* MgMnIr [P4/nmm]: r2SCAN meta-GGA ρ 9.72 g/cm3, decomposition energy (negative if stable) 77 meV/atom, cohesive energy 4.37 eV/atom, DOS(E$_F$) 0.33 per eV per atom
* BaMgAsF [R$\bar{3}$m]: r2SCAN+rVV10 ρ 4.42 g/cm3, decomposition energy (negative if stable) 55 meV/atom, cohesive energy 4.29 eV/atom
* Sr$_3$O$_2$(SO$_4$) [P$\bar{1}$]: r2SCAN meta-GGA ρ 4.09 g/cm3, decomposition energy (negative if stable) 42 meV/atom, cohesive energy 5.14 eV/atom
* Sr$_3$GaO$_2$ [Pmmn]: r2SCAN meta-GGA ρ 4.73 g/cm3, decomposition energy (negative if stable) 60 meV/atom, cohesive energy 4.41 eV/atom, DOS(E$_F$) 0.15 per eV per atom
* AuCr$_2$SbO$_4$ [P2$_1$/c]: r2SCAN+U+rVV10 ρ 7.90 g/cm3, decomposition energy (negative if stable) 51 meV/atom, DOS(E$_F$) 0.09 per eV per atom
* Cu3GaO6 [C2/m]: r2SCAN meta-GGA ρ 5.86 g/cm3, decomposition energy (negative if stable) 77 meV/atom, cohesive energy 4.07 eV/atom, DOS(E$_F$) 0.06 per eV per atom
* HfW$_2$O$_6$ [P2$_1$/c]: r2SCAN meta-GGA ρ 10.27 g/cm3, decomposition energy (negative if stable) 22 meV/atom
* V$_2$InSn$_3$ [Cmmm]: r2SCAN meta-GGA ρ 7.27 g/cm3, cohesive energy 3.68 eV/atom, DOS(E$_F$) 0.288 per eV per atom
* BaZnAs$_2$O$_5$ [Cmcm]: r2SCAN meta-GGA ρ 4.84 g/cm3, cohesive energy 4.48 eV/atom
* La$_2$Fe$_3$Si$_4$ [Cmcm], spin polarisation off: r2SCAN meta-GGA ρ 6.04 g/cm3, cohesive energy 4.97 eV/atom, DOS(E$_F$) 0.539 per eV per atom
* IrO(O2)F [Immm]: r2SCAN+rVV10 ρ 7.00 g/cm3, decomposition energy (negative if stable) 209 meV/atom, cohesive energy 4.09 eV/atom, DOS(E$_F$) 0.18 per eV per atom
* WGa [Pbcm]: r2SCAN meta-GGA ρ 11.98 g/cm3, decomposition energy (negative if stable) 85 meV/atom, cohesive energy 5.37 eV/atom, DOS(E$_F$) 0.29 per eV per atom
* In$_3$C$_2$ [P4/mmm]: r2SCAN meta-GGA ρ 5.57 g/cm3, decomposition energy (negative if stable) 277 meV/atom, cohesive energy 4.21 eV/atom, DOS(E$_F$) 0.32 per eV per atom
* FeIn$_4$Si$_5$ [Pmm2]: r2SCAN meta-GGA ρ 5.34 g/cm3, cohesive energy 3.77 eV/atom, DOS(E$_F$) 0.29 per eV per atom
* CuTiO$_2$ [P$\bar{1}$]: r2SCAN+U ρ 4.98 g/cm3, decomposition energy (negative if stable) 240 meV/atom, DOS(E$_F$) 0.07 per eV per atom
* Cu2RuTe3 [C2/m]: r2SCAN+rVV10 ρ 7.74 g/cm3, decomposition energy (negative if stable) 172 meV/atom, cohesive energy 3.81 eV/atom, DOS(E$_F$) 0.37 per eV per atom